Formula & Space group & Case & Theory & Remark & Result \\
\hline
gaseous ScCl2(SMe) & - & name: dichloro(methanethiolato)scandium & G0W0@ωB97X-D3(BJ)//ωB97X-D3(BJ) & not checked against measurements & BE of occupied level 7 (levels counted from the highest, degeneracies grouped) 13.1 eV; BE of occupied level 8 (levels counted from the highest, degeneracies grouped) 15.4 eV; BE of occupied level 9 (levels counted from the highest, degeneracies grouped) 20.1 eV; BE of occupied level 10 (levels counted from the highest, degeneracies grouped) 24.2 eV; BE of occupied level 11 (levels counted from the highest, degeneracies grouped) 24.3 eV \\
vitreous GeO2 & - & reaction Ge-O + HCl → Ge-Cl + H-O of one molecule with one Ge-O bond, before the molecule arrives, at one 1.75 Å bond selected for its low-energy transition state, attacked Ge coordinated to 4 O, leaving O to 2 Ge at 128° to that bond & r²SCAN+rVV10 & a learned potential made the glass & Bader atomic charge Q of the attacked germanium centre 2.51 e; partial charge (Bader) on the leaving O -1.24 e \\
gas-phase dissociation MgPh2⁺ → MgPh⁺ + Ph & - & - & ωB97M-V//ωB97X-D3(BJ) & not checked against measurements & fragmentation energy at 0 K 1.83 eV \\
ferroelectric orthorhombic (Pca2_1) Hf0.5Zr0.5O2(111) sandwiched between short-circuited Ir(111) electrodes & - & 6 cation planes thick, ordered alloy, fcc Ir strained to fit the film, abrupt single-domain model, polarization counted from cubic fluorite, with 1/2 O removed for each outermost cation at its top interface, polarized away from the top interface & r²SCAN+rVV10 & the same calculation in HSE06 missed its lab check & electron injection barrier at the electrode from which the polarization points away 1.99 eV; n-type Schottky barrier with polarisation pointing towards the interface 2.27 eV; p-type Schottky barrier with polarisation pointing away from the interface 2.58 eV; φBp at the interface where P points from the film into the electrode 2.30 eV \\
hafnium zirconate & #7 & La–Ta complex (LaHf–TaHf), polar orthorhombic phase, Hf and Zr in alternate (001) planes, charge +1, spin 1/2, about C1 symmetry, nucleus: O with 1 O at 2.08 Å, 2 Hf at 2.21 to 2.25 Å and 2 Zr at 2.22 to 2.33 Å, 2.08 Å from the atom with the most spin & r²SCAN on HSE06 geometries & a lower, rearranged state exists & quadrupolar coupling constant χ of oxygen-17 -5.86 MHz; spin-up minus spin-down electron count in the atom's Voronoi cell 0.384 electrons \\
bare Au(111) & - & Mo atom (in Cl4Mo; bonded to 4 Cl, and to 2 Au of the surface) of the adsorbed product of the step MoCl5 → MoCl4* + Cl*, coverage 0.86 per nm² & r²SCAN+rVV10 & the real surface's full reconstruction is left out; the product may have lower forms & length of the shortest molybdenum–chlorine bond 2.25 angstrom; max. Mo-Cl bond distance 2.43 angstrom; d_min(Mo_ads–Au_surf) 2.64 angstrom; longest Mo–Au(surf) bond length 3.12 angstrom; height h above the top non-H atom of the adsorbate-free slab 2.5 angstrom \\
reaction Rh(acac)(cod)* → Rh(cyclo[CCH2CH2CHCHCH2CH2CH])(acac)* + H* on Rh(211) precovered with 5.6 Al per nm² & - & 1.78 nm² cell, acac: acetylacetonate, cod: 1,5-cyclooctadiene & optB88-vdW//rev-vdW-DF2 & the same calculation in rev-vdW-DF2 missed its lab check on clean surfaces' barriers & transition-state energy relative to the gas-phase reactant -2.63 eV \\
orthorhombic Hf0.5Zr0.5O2(100) on amorphous SiO2 & - & O atom (bonded to 1 Si at 1.64 Å, 1 Hf at 2.16 Å and 1 Zr at 2.21 Å; 3.0 Å from the defect's centre; 0.1 Å into the orthorhombic Hf0.5Zr0.5O2 from the interface) at an O vacancy with added H (charge +1; 0.8 Å into the orthorhombic Hf0.5Zr0.5O2 from the interface) in a stack & r²SCAN ΔSCF on HSE06 geometries & atoms' shifts narrowly missed their lab check; one small model of the interface; the alloy is an ordered stand-in & O 1s XPS shift relative to the mean line of pristine orthorhombic Hf0.5Zr0.5O2 0.83 eV \\
wet-etch step in which HF in water breaks the In-As bond of the InAs cluster model In(OH)2(H2O)-AsH2 & - & 6 additional explicit water molecules, 1 M etchant, pathway in which the metal first binds the incoming group & ωB97M-V/SMD//B3LYP-D4 & this method missed its lab check; includes the metal's uptake of water; the metal may hold too few waters & ΔG(separated reactants → reactant complex) at 25 °C -39.8 kJ/mol; free energy of TS1 (H transfer) relative to isolated reactants at 25 °C 51.7 kJ/mol; relative Gibbs free energy of INT1 vs. separated reactants (bond intact, no new non-water group on the metal, 25 °C) 13.2 kJ/mol; Gibbs energy of the In–F bond-forming transition state (TS2) at 25 °C measured from the reactants at infinite separation 29.8 kJ/mol; relative free energy of the bond-intact second intermediate bearing a new non-aqua ligand on the metal (25 °C, sum of isolated reactants set to zero) -3.1 kJ/mol; free energy of the third transition state (In-As bond breaking) with respect to the isolated reactants at 25 °C 8.2 kJ/mol \\
substrate-free ZrO2 film 6 cation layers thick, cut parallel to the (101) plane of the tetragonal P42/nmc crystal & - & indexed to 3.6 Å × 3.6 Å × 5.2 Å, 2 H2O adsorbed on either face, 2 Y for Zr with 1 O vacancy per 45 Å² of cell area, dopants mid-slab & r²SCAN on r²SCAN+rVV10 geometries & not checked against measurements & solution energy relative to bixbyite Y2O3 and monoclinic ZrO2 0.006 eV per Y \\
O vacancy close to the interface of a HfO2/SiO2 gate stack on Si0.75Ge0.25(001) biaxially strained to match Si & - & 2.6 Å into the amorphous SiO2 from interface 1, the upper (001) face of Si0.75Ge0.25 against SiO2, total charge 0, reaction: among the atoms of Si-Si + H2O, a step that breaks Si-H and O-H and forms Si-H and O-H & r2SCAN & one path at one site in one model; a more direct path may be much lower; only H's modes are counted; not checked against measurements & zero-point vibrational energy (ZPVE) correction to the forward barrier height, with H 0.006 eV; ΔZPE of the forward barrier for D 0.004 eV; zero-point correction to the reverse barrier with hydrogen 0.017 eV; ZPVE correction to the reverse reaction barrier with D 0.012 eV; zero-point energy correction to the reaction energy, with hydrogen -0.011 eV; change in reaction energy due to zero-point energy, deuterated -0.007 eV \\
perovskite BaZrO3 supercell of 8 formula units with 1 Ba replaced by La and another 1 by Li & - & most stable configuration found, stress-free, Pm symmetry, pseudocubic setting (a ≤ b ≤ c) & LDA & the same calculation in r2SCAN+rVV10 missed its lab check; the cell is polar, so this may be a frozen ferroelectric's response & ω_soft (E ∥ a) 53 cm⁻¹; frequency of the soft mode polarized along b 50 cm⁻¹; soft-mode frequency along the c axis 50 cm⁻¹; fraction of the a-axis ionic permittivity due to the soft mode 0.28; b-axis soft-mode contribution normalized to the b-axis ionic dielectric constant 0.13; soft-mode fraction of the ionic dielectric tensor component ε_ion,cc 0.38 \\
HfSSe (Se-Hf-S from the bottom) on ZrS2 bilayer sliding from AbC AcB to AbC BaC stacking & - & bottom-up stacking notation, uppercase anions, strained into a commensurate 1×1 cell & optB86b-vdW & not checked against measurements & lattice parameter 3.662 angstrom; shift in the vacuum electrostatic potential step, Δ(V_above − V_below) -131.4 mV; magnitude of ΔP_2D/2 on switching (out-of-plane dipole per unit area) 0.582 pC/m \\
amorphous Ga-Zn oxide (Ga:Zn = 1:1) & - & O atom (neighbours Ga at 1.84 Å (which has 3 O), Ga at 1.90 Å (4 O), Zn at 1.96 Å (4 O); 2.84 Å from the defect) at an O vacancy holding one H (charge +1; as H on metal; the missing O was bonded to 1 Ga and 3 Zn; nearest metals Ga at 1.9 Å, Zn at 2.1 Å, Zn at 2.7 Å, Ga at 2.8 Å and Zn at 3.1 Å) & r2SCAN & not checked against measurements; a learned potential made the glass; without the cell's charged background, about 0.2 eV higher per unit of positive charge; with the core hole its sign may differ & O 1s binding energy shift in the initial-state approximation, relative to the O mean in the pristine film 0.23 eV; initial-state O 1s core-level shift (CLS) from the same atom's binding energy in the pristine structure 0.43 eV \\
clean h-La2O3(0001) surface & - & F atom (bonded to 3 La of the surface; F-surface La 2.38 to 2.65 Å) of reacted hexafluorobutadiene (split into 3 × F (on La) and C4F3 (on La and O)), surface coverage 0.83 nm⁻² & r²SCAN+rVV10 & other products may be lower & height h above the top non-H atom of the adsorbate-free slab 0.3 angstrom \\
Ca-doped polar orthorhombic (Pca2_1) Hf0.5Zr0.5O2 with Ca on 3.12% of cation sites, compensating vacancies on 1.56% and uncompensated vacancies on 1.56% of the O sites & - & at zero stress, single quasirandom Zr16Hf15CaO62 supercell without domain walls, tensor axes: 1 long axis, 3 along P (P = 0 in fluorite) & PBEsol & not checked against measurements & piezoelectric modulus d33 -1.8 pm/V; piezoelectric modulus d31 -1.3 pm/V; piezoelectric modulus d32 -2.1 pm/V; piezoelectric modulus d15 -0.1 pm/V; piezoelectric modulus d24 10.8 pm/V; effective piezoelectric coefficient d33,f of a clamped film along c -2.91 pm/V \\
beta-trisilicon tetranitride & - & Tc dopant on a Si site (TcSi), net magnetization 2 μB (q = +1), 1 μB (q = 0) & HSE06 + one-dimensional multiphonon theory & such values missed their lab check badly, and real capture can be far faster & direct multiphonon-emission cross section for valence-band hole capture at 300 K, q = 0 3.2e-19 cm²; direct multiphonon-emission cross section for valence-band hole capture at 150 K, q = 0 2.8e-19 cm²; direct multiphonon-emission cross section for valence-band hole capture at 450 K, q = 0 5.3e-19 cm²; Cp (300 K, direct multiphonon capture, defect charge q = 0 before capture) 3.8e-12 cm³/s; apparent activation energy Eσ for hole capture at charge 0, from the cross-section near 300 K 0.02 eV \\
*(CH3)3CNH2 → *(CH3)3CNH + *H on PF3*-precovered Mo(110), 3.6 PF3* nm⁻² & - & supercell area of 1.12 nm² & RPBE//rev-vdW-DF2 & any barrier to entering the layer is left out & transition-state energy relative to the gas-phase reactant 0.85 eV \\
IGZO & #160 & vanadium dopant on an In site, ordered cell, defect charge +1, 1 unpaired e⁻, free-carrier scattering omitted, nd = 1e20 cm⁻³, isotropic average & PBEsol (partly with r²SCAN force constants) + T-matrix and Boltzmann transport & the same calculation in r2SCAN missed its lab check on dopants that give free carriers; the defect's scattering is probably a little low; leaves out scattering by the defect's spin or reorientation; the change in the bonds probably reaches beyond the atoms calculated; the real, disordered material conducts heat much less well; sensitive to a small gap between the defect's levels & lattice thermal conductivity at 300 K with a boundary scattering length of 20 nm 4.82 W/m-K; lattice thermal conductivity at 300 K with a boundary scattering length of 100 nm 8.06 W/m-K; lattice thermal conductivity at 300 K with a boundary scattering length of 1000 nm 13.2 W/m-K \\
the third transition state in the aqueous cleavage of the Si-Si bond of SiH2(SiH3)-SiH3 (a cluster model of silicon) by OH⁻ & - & 1 further explicit water, etchant at 1 mol/L, associative path; at this point: H transfer & ωB97M-V/SMD//B3LYP-D4 & - & central Si atomic charge (IAO) 0.85 e; IAO charge q(Si) of the leaving atom -0.03 e \\
clean (111) surface of copper & - & one impact of a neutral 50 eV Ar atom, snapshot at maximum force on the projectile, 30° off normal, 0 K slab, initial line of flight 0.44 and 1.77 Å from two outermost-layer Cu atoms & RPBE on r²SCAN geometries & not checked against measurements; one trajectory, not a mean & E_pot relative to the resting slab plus the isolated projectile 28.59 eV \\
niobium disilicide & #180 & Sc dopant on a Si site (ScSi) & r2SCAN & - & QTAIM atomic charge q(Sc) 1.39 e; Sc magnetic moment 0 μB; trace of the relaxation volume tensor 10.0 Å3; closest Sc-Si contact 2.66 angstrom; closest Sc-Nb contact 2.75 angstrom \\
zinc blende boron nitride & - & C–vacancy complex (CB–VB), charge -1, spin 1/2, about Cs symmetry, nucleus: C with 4 N at 1.40 to 1.55 Å, part of the defect, 4.05 Å from the atom with the most spin & DD-PBE0 on HSE06 geometries & - & A_iso(¹³C) 0.76 MHz; ¹³C anisotropic hyperfine parameter b (A∥ = a + 2b) 0.38 MHz; spin-up minus spin-down electron count in the atom's Voronoi cell 0.001 electrons \\
indium gallium oxide (amorphous, 3 In per 1 Ga) & - & In atom (bonded to 7 O; 3.88 Å from the defect) at interstitial H (charge -1; as H on metal; nearest metals Ga at 1.6 Å, Ga at 2.9 Å, In at 2.9 Å, In at 3.0 Å and Ga at 3.2 Å) & r2SCAN & not checked against measurements; a learned potential made the glass; usually not the lowest form at this charge; without the cell's charged background, about 0.2 eV higher per unit of positive charge; with the core hole its sign may differ & In 1s binding energy shift in the initial-state approximation, relative to the In mean in the pristine film -0.44 eV; initial-state In 1s core-level shift (CLS) from the same atom's binding energy in the pristine structure -0.12 eV \\
a-In–Ga–Zn–O with cation ratio In:Ga:Zn = 2:1:2 & - & In atom (bonded to 5 O; 3.59 Å from the defect) at an O vacancy (charge 0; the missing O was bonded to 1 Ga and 3 Zn; nearest metals Zn at 1.2 Å, Ga at 1.9 Å, Zn at 2.3 Å, Zn at 2.6 Å and Zn at 3.6 Å) & HSE06 on r²SCAN geometries & such values missed their lab check, which had only other elements; a learned potential made the glass & C_Q (e²qQ/h) of ¹¹⁵In 173 MHz \\
(-111)-oriented monoclinic ZrO2 after surface hydroxylation (4.5 × 10¹⁴ OH/cm² in bridging sites) & - & C atom (in C12H10Co2O6; bonded to O, C and 2 Co) of reacted dicobalt hexacarbonyl tert-butylacetylene (rearranged), surface coverage 0.75 nm⁻² & r²SCAN ΔSCF on r²SCAN+rVV10 geometries & not checked against measurements; other products may be lower & core-level C 1s binding-energy shift (relative to C bonded to O and Co in gaseous CCTBA, a mean over 6 such atoms) -2.06 eV; initial-state part of the C 1s shift (relative to C bonded to O and Co in gaseous CCTBA, a mean over 6 such atoms) -0.41 eV; final-state (screening) part of the C 1s shift (relative to C bonded to O and Co in gaseous CCTBA, a mean over 6 such atoms) -1.65 eV \\
a-In–Ga–Zn–O with cation ratio In:Ga:Zn = 2:2:1 & - & O atom (neighbours Ga at 1.81 Å (which has 4 O), Zn at 2.00 Å (5 O), In at 2.15 Å (6 O), In at 2.51 Å (6 O)), undefected host, quenched structure no. 8, broadening width 1 eV, energies corrected to reproduce the experimental peak in ZnO & r²SCAN with a full core hole & not checked against measurements; a learned potential made the glass & σ_peak (O K-edge absorption, 1st of 3 peaks) 0.90 Mb; O K-edge XAS intensity at the top of peak 2 of 3 (as a cross section) 1.07 Mb; O K-edge XAS peak height (absolute cross section, 3rd of 3 peaks) 0.65 Mb \\
clean C54 TiSi2(001) surface & - & Si atom (bonded to 2 F, and to 2 Si of the surface) of intact adsorbed SiF2, surface coverage 0.64 nm⁻² & RPBE ΔSCF on r²SCAN+rVV10 geometries & not checked against measurements; the thin slab distorts; the surface is metastable, as it has a lower form; a bond of the surface opens & work-function-corrected Si 2p3/2 binding energy shift vs. Si with 2 bonded F neighbours in SiF2 vapour (Φ of the adsorbate-free surface added) -5.66 eV \\
molybdenum hemicarbide & #60 & one Cl atom captured by the Mo monovacancy & PBEsol on rescaled r²SCAN geometries & not checked against measurements; the lowest interstitial has a host atom off its site, which may take a high barrier to reach; in the undisturbed crystal it would dissolve less, bind to vacancies more strongly and perhaps move faster & log₁₀(N_vac/N_host) for a trapped Cl fraction of 0.5 at T = 100 °C -55.6; log₁₀(N_vac/N_host) for a trapped Cl fraction of 0.5 at T = 400 °C -30.9; log₁₀(N_vac/N_host) for a trapped Cl fraction of 0.5 at T = 800 °C -19.5 \\
H-terminated Si0.5Ge0.5(100)-(2×1) with one H per dimer atom & - & etch step (*Ge)(*Si)(*SiH)GeH + H2O2(g) → (*Ge)(*Si)GeH(OH) + *SiH(OH) (H2O2 breaking the Ge-Si dimer bond), Ge with H at 1.54 Å, Si at 2.40 and 2.46 Å and Ge at 2.44 Å in the initial state, 2.46 Å bond ruptured, 1.22 nm² per cell & r²SCAN+rVV10 & one random arrangement of the alloy & Δμ⊥ per cell (outward positive, post-step minus pre-step surface, any gas product gone) -0.01 e Å \\
MeOH adsorbed on GaN(10-10), with one NH2 on each top Ga and one H on each top N & - & molecular adsorption, coverage 1.01 nm⁻² & r²SCAN+rVV10 & - & net charge of the adsorbed species by Bader partitioning -0.07 e; adsorbate-induced shift of the vacuum level -0.08 eV \\
dissociation of adsorbed Ir(acac)(CO)2 into adsorbed Ir(acac)(CO) and CO on Ir(211) holding 5.5 H adatoms per nm² & - & 1.82 nm² cell, acac: acetylacetonate & harmonic transition-state theory on RPBE//rev-vdW-DF2 & may be too fast, as any rise to the separated fragments isn't counted & log10 of the reactive sticking probability at 300 °C, assuming no blocking by the layer -2.1 \\